compound, system, functional, remark, result
(101) surface of α-cristobalite SiO2 with 4.9 Q³ silanols per nm², "reaction In-O-H* + SiH3(NiPr2) → In-O-SiH3* + HNiPr2 (next cycle's ligand exchange; following O-H* + InMe3 → O-InMe2* + CH4 and then O-InMe2* + H2O → O-InMe(OH)* + CH4 and then O-InMe(OH)* + H2O → O-In(OH)2* + CH4; the grafted In is bonded to one O and one OH of the surface), lateral cell size 1.63 nm²", rev-vdW-DF2//r²SCAN+rVV10, r2SCAN+rVV10 missed its lab check on barriers; a barrierless path may exist; a lower path may exist; other bonds change too; the starting surface has a lower form, "reverse barrier (from the adsorbed products) 1.47 eV; overall barrier (largest rise from any state to a later one, desorption included) 1.33 eV"
clean (001) surface of germanium with 2×1 periodicity, "reaction GeH4(g) → GeH3* + H* (dissociative adsorption; GeH3 goes to the B atom and H to the Ge atom) at the two atoms of one dimer (bare Ge and bare B), lateral cell area of 2.56 nm²", rev-vdW-DF2//r²SCAN+rVV10, r2SCAN+rVV10 missed its lab check on barriers; a barrierless path may exist; one fragment hasn't reached its own site; other bonds change too; the saddle may be that of another motion, reverse barrier 0.97 eV
"GaN(0001), with three F for every four top Ga atoms", "etch step *GaF + *N + HF(g) + H2O(g) → *GaF-F + *N-H + H2O(g), where F is shared with Ga (HF splitting its H-F bond over GaF and N, with H2O as the proton's relay), at a site where one N atom starts bonded to Ga at 1.95, Ga at 1.97, Ga at 1.98, Ga at 1.99 Å, 1.05 nm² cell", r²SCAN+rVV10, not checked against measurements; a barrierless path may exist; a higher saddle may lie on the way; a lower path may exist; other bonds change too; the barrier may be largely the molecule's release from another site; the polar slab has an unscreened field; the product isn't quite the equation's; the saddle covers only a later part of the step; the saddle covers only part of the step, reverse barrier (from the adsorbed products) 1.37 eV
bare a-Al2O3, "ligand transfer O* + TiF4 → O-TiF3* + F*, which hands F to a top Al atom (originally bonded to 3 O), A = 1.11 nm² per surface cell", rev-vdW-DF2//r²SCAN+rVV10, not checked against measurements; a higher saddle may lie on the way; includes a rearrangement of the surface; one patch of a glass that a learned potential made, reverse barrier 0.56 eV
an O vacancy near the interface of amorphous La2O3 on amorphous SiO2, "2.4 Å into the amorphous La2O3 from interface 1, total charge 0, reaction: the O vacancy + H2 → 2 H on its cations", r²SCAN+rVV10, one path at one site in one model; a doubtful saddle; no saddle lies above both ends; a lower spin state wasn't relaxed; not checked against measurements, reverse barrier 1.59 eV
"Si(111) capped by a monolayer of Cl, one on each topmost Si", "etch step Cl(g) → Cl (on the site's own Si), with the surface's Si-Si and Si-Si (the named bond) parted, and Si-Cl formed (the first reaction of Cl• near the Si-Si back bond of (*Si)2SiCl2; once the site has reacted with 1 Cl2), A = 1.15 nm² per surface cell", RPBE//r²SCAN+rVV10, r2SCAN+rVV10 missed its lab check on barriers; an adsorbed atom starts beneath the surface; another bond may react more easily; includes the strain of a crowded layer; its electronic state is in doubt; semilocal DFT tends to lower or remove radicals' barriers, reverse barrier 3.21 eV
Ge(001)-2x1:Cl, "reaction Ge2H6(g) + Cl* → GeH3* + GeH3Cl(g) (exchange with a surface group; the two bonds swap partners) at a surface Ge atom, lateral cell area of 2.56 nm²", HSE06-D3(BJ)//r²SCAN+rVV10, not checked against measurements; a higher saddle may lie on the way; the saddle covers only a later part of the step; the saddle covers only part of the step, reverse barrier (from the adsorbed products) 2.29 eV
"Cl-covered monoclinic HfO2(-111), 9.2 Cl atoms/nm²", "ligand transfer Cl* + Ga(CH3)3 → CH3* + GaCl(CH3)2, which hands CH3 to a top Hf atom (originally bonded to 4 O and 3 Cl), A = 1.31 nm² per surface cell", ωB97M-V//r²SCAN+rVV10, r2SCAN+rVV10 missed its lab check on barriers; a far lower form of the product probably exists; a lower path may exist; includes the strain of a crowded layer; the saddle may be that of another motion, reverse barrier (from the adsorbed products) 1.18 eV
clean (110)-oriented InP surface, "reaction In(CH3)3(g) → In(CH3)2* + CH3* (dissociative adsorption; In(CH3)2 goes to the P atom and CH3 to the In atom) at two top atoms that face each other across a trough (bare In and bare P), lateral cell size 1.47 nm²", RPBE//r²SCAN+rVV10, r2SCAN+rVV10 missed its lab check on barriers; a barrierless path may exist; a higher saddle may lie on the way; a lower path may exist; the saddle covers only a later part of the step; the saddle covers only part of the step; the saddle may be that of another motion, reverse barrier 0.07 eV
an As dangling bond (backed by two Ga) near the interface of Al2O3 on As-terminated GaAs(001), "0.7 Å into the GaAs from interface 1, the upper As-terminated (001) face of GaAs against Al2O3, total charge 0, reaction: As-H + H′2 → As-H′ + HH′", r²SCAN+rVV10, "one path at one site in one model; an end point may not be fully relaxed; more than one step, with one saddle converged; the path dips below its end; not checked against measurements", reverse barrier 1.09 eV
Ta(110) bearing 0.8 terrace F per nm², "etch step *TaOF + *F → TaOF2(g) (the Ta is an adatom, and takes F from the terrace), A = 1.23 nm² per surface cell", r²SCAN+rVV10, not checked against measurements; a higher saddle may lie on the way; its electronic state is in doubt; the product is barely a minimum, reverse barrier (from the adsorbed products) 0.02 eV
nitrogen vacancy (V_N) in the vicinity of the HfO2/GaN(0001) interface, "6.2 Å into the GaN from interface 2, the N face, (000-1), of GaN against HfO2, total charge +2, reaction: H in the N vacancy → the vacancy + H on a nearby anion", r²SCAN, one path at one site in one model; an end point may not be fully relaxed; a higher saddle may be missing; the products have a lower arrangement; not checked against measurements, reverse barrier 0.80 eV
"Rh(111) surface, no adsorbates or surface termination groups", "reaction WCl4* → WCl3* + Cl* (further dissociation; following WCl5 → WCl4* + Cl*; the grafted W is bonded to four Rh of the surface), lateral cell area of 0.99 nm²", r²SCAN+rVV10, not checked against measurements; other bonds change too; r2SCAN+rVV10's magnetism here may be an artefact, reverse barrier 0.26 eV